{"compound": "V5B6", "space_group": "Cmmm", "system": "compare: mixture", "method": "LDA", "computed band gap in LDA [eV]": 0.00}